| crystal | space group | method | result | measured |
|---|---|---|---|---|
| FeZn6 | Fm-3m, No. 225 | r²SCAN | compression modulus 95 GPa | - |
| C8H6AgN3O2 | P21/c, No. 14 | HSE06 | calculated band gap Eg 3.64 eV | - |
| ScCoGe | P4/nmm, No. 129 | r²SCAN | abs(CQ) for Co 30.9 MHz; highest NQR transition frequency for Co 6.62 MHz; Ge-site Vzz -1.05 ×10²¹ V/m²; Ge-site field-gradient asymmetry parameter 0.00; abs(CQ) for Ge 4.96 MHz; highest NQR transition frequency for Ge 0.827 MHz | - |
| Hf2Pt9Sb | P4/mmm, No. 123 | r²SCAN | small-sphere absorption in water over the 400–700 nm range 7.5 μm²/μm³; small-sphere absorption in water over the 700–1350 nm range 2.6 μm²/μm³ | - |
| K3UPu2S6 | C2/m, No. 12 | r2SCAN+rVV10 | net magnetic moment μ 1.08 μB per atom | - |
| BaAg3Si2 | C2/m, No. 12 | r²SCAN | unscreened Drude plasma energy 4.07 eV; smallest eigenvalue of the unscreened plasma frequency tensor 3.07 eV; lowest-energy plasmon 11.20 eV; negative of the ratio of the real to the imaginary part of the permittivity at 633 nm 0.23; solar absorptance αs (opaque) 45 %; visible transmittance T_vis at a film thickness of 10 nm 40 % | - |
| Sr3Ag4Zn2 | C2/m, No. 12 | r²SCAN | 44 component of the elastic stiffness tensor in Voigt notation 16.5 GPa; 55 component of the elastic stiffness tensor in Voigt notation 15.6 GPa; 66 component of the elastic stiffness tensor in Voigt notation 16.6 GPa; 15 component of the elastic stiffness tensor in Voigt notation -8.3 GPa; 25 component of the elastic stiffness tensor in Voigt notation -8.0 GPa; 35 component of the elastic stiffness tensor in Voigt notation -8.8 GPa | - |
| Y3Sc2Zn3 | Immm, No. 71 | r²SCAN | average net Bader charge per Y atom 1.40 e; average net Bader charge per Zn atom -1.72 e | - |
| K3IBrCl | P21/m | r2SCAN+rVV10 | average net Bader charge per K atom 0.84 e; average net Bader charge per I atom -0.82 e; average net Bader charge per Br atom -0.84 e; average net Bader charge per Cl atom -0.85 e | - |
| Ba4Cu3In | Pmm2, No. 25 | r²SCAN | CIELAB lightness L* 78; CIELAB a* (+ red, − green) 0.00; b* value 15; chroma C* 15 | - |
| BiNiO3 | P21/m | r²SCAN | AFM–PM transition temperature TN 305 K; mean-field estimate of the ordering temperature 417 K; Weiss temperature -392 K; energy width of the spin-wave spectrum 126 meV; largest spin-wave velocity 45 km/s | BiNiO3 (P-1): Néel temperature = 300 K (onset of weak spin-canted moment); BiNiO3 (perovskite, P-1): Curie-Weiss temperature = -262 K |
| AgMgScF6 | P-31c, No. 163 | r²SCAN | energy separation between the two highest valence bands 0.00 eV | - |